According to r2SCAN+rVV10, the reaction O-H* + Hf(NMe2)4 → O-Hf(NMe2)3* + HNMe2 (Hf(NMe2)4 = tetrakis(dimethylamido)hafnium) at a full inhibitor layer of 1,2,4-triazole (bound by triazole + OH* → C2H2N3* + H2O; 3.4 per nm²) on amorphous SiO2 with 4.1 OH per nm² (1.45 nm² cell) (remark: not checked against measurements; one patch of a glass that a learned potential made; other bonds change too; the slab has a lower form) has a reaction energy from the separated reactants to the adsorbed products of -2.02 eV and an overall reaction energy, separated reactants to separated products of -1.55 eV.
At the LAK on r2SCAN geometries level, an O atom (bonded to 1 In, 1 Ga and 1 Zn at 1.84 to 2.12 Å) in low-density a-InGaZnO4 model with ρ = 5.24 g·cm⁻³ (defect-free, melt-quenched sample 1) (remark: such values missed their lab check; a learned potential made the glass; the sign means little, as η is near 1) shows an oxygen-17 quadrupolar coupling C_Q of -3.91 MHz.